Simulation summary

| Crystal | Space group | Case | Method | Volume [Å³/atom] |
|---|---|---|---|---|
| GaAlO3 | R-3 | ordered, space group R-3, 62% unlike pairs | PET-OMAD-S (machine-learned potential) | 9 |